DFT results

| Crystal | Symmetry | Case | Theory | Remark | Formation energy with Fermi level in mid gap [eV] |
|---|---|---|---|---|---|
| magnesium cadmium sulfide MgCd$_{3}$S$_{4}$ | P$\bar{4}$3m, No. 215 | vanadium-on-Mg substitution, in the growth regime where the defect forms most readily | r²SCAN+rVV10 with HSE06 band edges | - | 0.48 |
| rhombohedral Ca3SiO5 | R3m | interstitial O, in the growth that favours it most | r²SCAN with HSE06 band edges | further charges may be stable; The perfect crystal gains by a distortion that a defect or a carrier set off in another calculation, so it is probably unstable at 0 K, and these numbers are for the undistorted form | 0.85 |
| CuPt-ordered InGaP$_{2}$ | - | antisite In on the Ga sublattice, in the growth regime where the defect forms most readily | r²SCAN with HSE06 band edges | Its formation energy is below zero at every Fermi level, so either the crystal takes up this defect in bulk, or a competing phase that would limit it isn't listed | -0.15 |
| Ag2SiSe3 | P21/c | Se on Si's site, in the growth that favours it most | r²SCAN with HSE06 band edges | further charges may be stable | 1.16 |
| NaPbB5O9 | P21/c | Dy on Na's site, in the growth that favours it most | r²SCAN with HSE06 band edges | further charges may be stable | 1.28 |
| CdGaSbS | R3m, No. 160 | vacant S site, in the growth regime where the defect forms most readily | r²SCAN+rVV10 with HSE06 band edges | - | 1.33 |
| Cd$_{8}$Te$_{7}$Se | F$\bar{4}$3m, No. 216 | F-on-Te substitution, 24g position, fractional coordinates 0.5, 0.25, 0.25, growth environment where the defect forms most readily | r²SCAN+rVV10 with HSE06 band edges | - | 1.19 |
| mercury cadmium sulfide HgCd$_{3}$S$_{4}$ | P$\bar{4}$3m, No. 215 | antisite Hg on the Cd sublattice, in the growth regime where the defect forms most readily | r²SCAN+rVV10 with HSE06 band edges | - | 0.08 |
| Mg$_{2}$TeSe | Cm, No. 8 | Te self-interstitial, in the growth regime where the defect forms most readily | r²SCAN+rVV10 with HSE06 band edges | - | 2.07 |
| Ag3Cu3P2S8 | P1 | Ag vacancy, site 1a at 0 0 0, in the growth that favours it most | r²SCAN with HSE06 band edges | - | -0.52 |
| beta-GeS2 | P21/c | interstitial S, in the growth that favours it most | r²SCAN+rVV10 with HSE06 band edges | - | 0.63 |
| Ti2Ir2BiAs | Pm | As vacancy, site 1b at 0.62 0.5 0.39, in the growth that favours it most | r²SCAN with HSE06 band edges | further charges may be stable | 3.86 |
| Ga$_{4}$SiO$_{8}$ | C2/m, No. 12 | N-on-O substitution, 4i site at (0.35, 0, 0.54), under the growth conditions most favorable for the defect | r²SCAN with HSE06 band edges | - | 2.13 |
| DyMoO$_{4}$Cl | C2/m, No. 12 | F-on-O substitution, Wyckoff site 8j, x = 0.2, y = 0.31, z = 0.15, optimal growth conditions for forming the defect | r²SCAN with HSE06 band edges | - | 0.80 |
| CaHfS$_{3}$ (calcium hafnium sulfide) | Pnma, No. 62 | Li-on-Ca substitution, in the growth regime where the defect forms most readily | r²SCAN with HSE06 band edges | further charges may be stable | 0.55 |
| copper titanium telluride Cu$_{2}$TiTe$_{3}$ | C2/m, No. 12 | Al-on-Ti substitution, in the growth regime where the defect forms most readily | r²SCAN with HSE06 band edges | - | 0.54 |